First-principles data

crystal; space group; case; observed; method; ΔE_f [eV/atom]
cubic Na3PO4; I-43m; -; Na3PO4 (P-421c): formation enthalpy = -1917.4 kJ/mol (298 K); DFT-r2SCAN; -2.29
rhombohedral La2YGaO6; R-3; -; -; DFT-r2SCAN; -3.31
tetragonal Lu5Pd2Bi; I4/mcm; -; -; DFT-r2SCAN; -0.73
K2Cu9S6; Amm2; -; -; DFT-r2SCAN; -0.46
MgHgO2; R-3m; -; -; DFT-r2SCAN; -1.69
monoclinic Na2PO3; C2/m; -; -; DFT-r2SCAN; -2.28
trigonal Cd2OF2; P-3m1; -; -; r²SCAN+rVV10; -1.98
tetragonal LiAlH4; I41/a; -; LiAlH4 (P21/c): formation enthalpy = -117 kJ/mol (298 K); rev-vdW-DF2; -0.19
monoclinic Li6CaB8O16; P2; -; -; DFT-r2SCAN; -2.60
YFe2Ge2; I4/mmm; -; -; DFT-r2SCAN; -0.47
tetragonal LiB2PS2; I-4m2; -; -; r²SCAN+rVV10; -0.68
rhombohedral PbBrCl3; R3m; spin polarization neglected; -; rev-vdW-DF2; -0.60
trigonal YAl2Ge2; P-3m1; -; -; DFT-r2SCAN; -0.48
trigonal CaCd2Sb2; P-3m1; -; -; r²SCAN+rVV10; -0.58
cubic Ir2MnGe; Fm-3m; -; -; DFT-r2SCAN; -0.31
CaThZr2Sb2; Pmma; -; -; r²SCAN+rVV10; -0.80
monoclinic BiTe2; C2/m; -; -; r²SCAN+rVV10; -0.12
orthorhombic BeInF3; Pnma; -; -; r²SCAN+rVV10; -2.84
Ca2DySi3; Pnma; -; -; DFT-r2SCAN; -0.68
rhombohedral Pb2HfGeO6; R3; -; -; r²SCAN+rVV10; -2.18
NpO2; Fm-3m; -; formation enthalpy = -256.7 kcal/mol (298 K, oxygen bomb calorimetry); DFT-HSE06; -3.68
ScNi3; Pm-3m; -; -; BEEF-vdW; -0.42
tetragonal Hf2Au; I4/mmm; -; -; r²SCAN+rVV10; -0.46
rhombohedral Ba2PbB6O12; R-3; -; -; r²SCAN+rVV10; -2.71
trigonal Pb(IO3)2; P-3; -; Pb(IO3)2 (phase not stated): formation enthalpy = -118.4 kcal/mol (298 K); r²SCAN+rVV10; -0.62
cubic Ba2AlTaO6; Fm-3m; -; -; DFT-r2SCAN; -3.31
orthorhombic CaCu2; Imma; -; -; DFT-PBE; -0.13
monoclinic Tl2CuGaS3; Cm; -; -; HSE06+D3; -0.42
monoclinic TmS2; P21/c; -; -; DFT-r2SCAN; -1.95
LaYRu4; P-3m1; -; -; DFT-PBE; -0.20
HfNI; P4/nmm; -; -; r²SCAN+D4; -1.57
monoclinic K4P2O7; C2/c; -; K4P2O7 (phase not stated): formation enthalpy = -3202 kJ/mol; DFT-r2SCAN; -2.45